{"formula": "conversion of adsorbed Rh(acac)3 into adsorbed Rh(acac)2 plus adsorbed acac on Rh(111) covered beforehand with 3.8 CO per nm²", "case": "1.57 nm² cell, acac: acetylacetonate", "xc": "optB88-vdW//rev-vdW-DF2", "remark": "the same calculation in rev-vdW-DF2 missed its lab check on clean surfaces' barriers; DFT didn't follow the whole path", "activation barrier from the adsorbed reactant [eV]": 1.19}